Simulation summary

DD-PBE0 on HSE06 geometries predicts that a magnesium-on-zinc substitution next to a missing zinc atom (Mg_Zn–V_Zn) in ZnO (zinc(II) oxide) (charge 0, spin 1, about C1 symmetry, nucleus: Zn with 4 O at 1.94 to 2.01 Å, 5.31 Å from the atom with the most spin) (remark: the isotropic part lacks core polarization) has a ⁶⁷Zn Fermi contact parameter a of -8.88 MHz and a ⁶⁷Zn anisotropic hyperfine constant b (A∥ = a + 2b) of -0.84 MHz.

r2SCAN on HSE06 geometries predicts that a missing indium atom (V_In) in monoclinic InGaZnO4 (IGZO) in P2/m (Ga and Zn ordered in rows, charge 0, spin 1/2, on the In site with 6 O at a mean 2.19 Å, about C1 symmetry, nucleus: Zn with 5 O at 1.92 to 2.22 Å, 2.99 Å from the atom with the most spin) (remark: the state is in doubt; the isotropic part lacks core polarization) has a ⁶⁷Zn Fermi contact parameter a of -6.29 MHz and a ⁶⁷Zn anisotropic hyperfine constant b (A∥ = a + 2b) of 0.61 MHz.